Computed values

GeSi9C4 (Cm), neutral Si interstitial, 42-atom cell, from the pure elements by DFT (PBEsol) -> defect formation energy 3.21 eV